Simulation summary

BAlAsBi [P3m1, no. 156]
functional: PET-OMat-S (machine-learned potential)
E_f: 0.31 eV per atom

NbZr₂N₃ [P-3m1, no. 164]
functional: LAK
remark: doubtful: it includes the strain energy of another functional's geometry
E_f: -1.57 eV per atom

YSc₂In₂N₅ [R-3m, no. 166]
functional: DFT (PBE)
directionally averaged hole effective mass (harmonic mean): 0.424 m₀

Zr₂NbRu₃Si₃ [Amm2, no. 38]
functional: revTPSS
calculated energy gap: 0.00 eV

LuNiP [F-43m, no. 216]
functional: DFT (PBE)
CBM effective mass: 0.64 m₀

CoCrS2Br2, sheet
functional: AM05
work function: 5.35 eV

CoAl [P213], -0.5% uniaxial strain along [001]
functional: SevenNet-l3i5 (machine-learned potential)
volume: 12.3 Å³ per atom

Ni₃Cu₃Sn₂ [R3m, no. 160]
functional: DFT-LDA
density of electronic states g(E) within roughly 0.2 eV on either side of the Fermi level: 0.451 states/eV per atom

CaMgNF [I-4m2, no. 119]
functional: WC
volume: 13.4 Å³ per atom

In [R-3m, no. 166]
functional: PBE+D3
remark: doubtful
density of electronic states g(E) within roughly 0.4 eV on either side of the Fermi level: 0.444 states/eV per atom

Nb₃MoCN₃ [Pmm2, no. 25]
functional: DFT (PBE)
density of electronic states g(E) within roughly 0.2 eV on either side of the Fermi level: 0.480 states/eV per atom

HfPtSe₂Te₂ [Pm, no. 6]
functional: r2SCAN+rVV10
density of electronic states g(E) within roughly 0.2 eV on either side of the Fermi level: 0.201 states/eV per atom

H4NF [P63mc]
functional: GW (G₀W₀@PBE)
calculated E_g^dir: 9.812 eV

ZrCrN₂ [P-6, no. 174]
functional: SevenNet-l3i5 (machine-learned potential)
volume: 11.0 Å³ per atom

MgZn2O3 [P-3m1]
functional: DFT (PBEsol)
volumetric mass density: 5.845 g/cc
avg. NN distance r_NN: 2.119 Å
lattice parameter a: 3.012 Å
cell parameter along the c axis: 7.344 Å
shortest distance between zinc and a neighbouring atom: 2.134 Å

Er₂FeBC [Pnma, no. 62]
functional: DFT (PBE)
volume: 15.5 Å³ per atom

ordered ZnS₀.₅Se₀.₅ [P3m1, no. 156]
functional: r2SCAN meta-GGA
E_f: -0.90 eV per atom

CoNiGeSi [Pmn2₁, no. 31], -3.6% (001) biaxial strain
functional: DFT (PBE)
out-of-plane strain normal to (001): 3.834 %

alpha-TiNBr, -1.5% (001) biaxial strain
functional: PBE+D3(BJ)
strain energy: 6.114 meV per atom
half-trace of the in-plane stress tensor (compression negative): -3.616 GPa

Hf₂Ti₂C₃N [R3m, no. 160]
functional: PET-OMAD-S (machine-learned potential)
remark: without LO-TO splitting
top zone-centre optical mode: 696 1/cm

VPtSSe₃ [P3m1, no. 156], shear strain of +4.5% between the [1-100] and [0001] directions
functional: PBE+D3(BJ)
density of electronic states g(E) within roughly 0.2 eV on either side of the Fermi level: 0.464 states/eV per atom
spin polarization near the Fermi level: 76.81 %
highest spin magnetic moment among all atomic sites: 1.266 μB
strain energy: 3.245 meV per atom
stress in shear: 1.118 GPa

hcp Ni [P63/mmc], spins ferromagnetic
functional: DFT (PBE)
magnetic moment: 0.64 μB/atom
experimental value: Ni (fcc, Fm-3m): saturation moment per atom = 0.606 μB (0 K)

K₂TiF₆ [P-3m1, no. 164], shear strain of +3% between the [11-20] and [1-100] directions
functional: DFT (PBEsol)
lowest zone-center optical phonon frequency (negative if imaginary): 36.77 1/cm
relative permittivity ε_r (electronic contribution, averaged over directions): 2.331
long-wavelength index of refraction (isotropic average): 1.527
experimental value: unstrained K2TiF6 (P-3m1): refractive index = 1.475 (at 589 nm)

HfTi2VO8 [Pmmm], +1% uniaxial strain along [001]
functional: DFT (PBE)
longest O–X distance (X = first-shell neighbor): 2.093 Å
mean transverse normal strain: -0.130 %